Calculated properties

* PdCu3/Si(111) stack: r²SCAN interface energy 0.47 J/m²
* cubic HfO2(110) (distorted by relaxation)/cubic Pt(110) interface, which rearranged: r²SCAN+rVV10 (remark: this method missed its lab check) static dielectric constant κ of the film's parent bulk crystal perpendicular to the interface 31.9, ion-clamped dielectric constant of the film's bulk crystal perpendicular to the film plane 4.93